| compound | symmetry | system | theory | remark | result |
|---|---|---|---|---|---|
| TiSeTe | P3m1 | - | LDA | - | average DOS within approximately ±0.2 eV of the Fermi level 0.417 states/eV per atom; mean Fermi velocity ⟨v_F⟩ 3.108 10⁵ m/s |
| VTaC2 | R-3m | on the lattice of HfTaC2 | HSE06 | - | average DOS within approximately ±0.2 eV of the Fermi level 0.351 states/eV per atom; mean Fermi velocity ⟨v_F⟩ 5.485 10⁵ m/s |
| TiRu2RhAl2 | Cmmm | - | r2SCAN+SOC | - | average DOS within approximately ±0.2 eV of the Fermi level 0.358 states/eV per atom |
| AgIn | Pmma | - | vdW-DF3-opt1 | - | average DOS within approximately ±0.2 eV of the Fermi level 0.283 states/eV per atom; mean Fermi velocity ⟨v_F⟩ 9.148 10⁵ m/s |
| Ca3InN | Pm-3m | - | r2SCAN+D3(BJ) | - | average DOS within approximately ±0.2 eV of the Fermi level 0.602 states/eV per atom |
| LuPtGe3 | I4mm | on the lattice of LaPtGe3 | LDA | - | average DOS within approximately ±0.2 eV of the Fermi level 0.307 states/eV per atom |
| MgTiCuZn | F-43m | +1% biaxial strain in the (110) plane | LDA | - | average DOS within approximately ±0.2 eV of the Fermi level 0.519 states/eV per atom; mean Fermi velocity ⟨v_F⟩ 4.210 10⁵ m/s; strain energy 2.145 meV atom⁻¹; mean in-plane normal stress in the tension-positive convention 2.234 GPa |
| Ti3CuAl2 | P3m1 | - | OFR2 | - | average DOS within approximately ±0.2 eV of the Fermi level 0.986 states/eV per atom |
| NbMoSeTe3 | P3m1 | - | LDA | - | average DOS within approximately ±0.2 eV of the Fermi level 0.597 states/eV per atom |
| TiZrB2 | Amm2 | - | r2SCAN+rVV10 | - | average DOS within approximately ±0.2 eV of the Fermi level 0.625 states/eV per atom; mean Fermi velocity ⟨v_F⟩ 3.464 10⁵ m/s; ħω_p (directional average) 4.551 eV; ρ × λ (directional average) 10.22 10⁻¹⁶ Ω m² |
| LaAu2Pt3 | Cmmm | - | BEEF-vdW | - | average DOS within approximately ±0.2 eV of the Fermi level 0.509 states/eV per atom |
| Ba3PtAu2As3 | R32 | - | r2SCAN+rVV10 | - | average DOS within approximately ±0.2 eV of the Fermi level 0.189 states/eV per atom |
| Ag7Sn | Fm-3m | +1.5% biaxial strain in the (111) plane, other dimensions held | r2SCAN | - | average DOS within approximately ±0.2 eV of the Fermi level 0.247 states/eV per atom; strain energy 5.264 meV atom⁻¹; mean in-plane normal stress in the tension-positive convention 3.004 GPa |
| Ti2CuAl3 | Cmmm | - | LDA (VWN) | - | average DOS within approximately ±0.2 eV of the Fermi level 0.560 states/eV per atom |
| Cu2WBr6 | R-3 | - | rVV10 | doubtful | average DOS within approximately ±0.2 eV of the Fermi level 0.461 states/eV per atom; maximum local spin moment 1.493 Bohr magnetons |
| Ga5AsSb4 | I-4m2 | on the lattice of In5AsSb4 | TASK | - | average DOS within approximately ±0.2 eV of the Fermi level 0.029 states/eV per atom |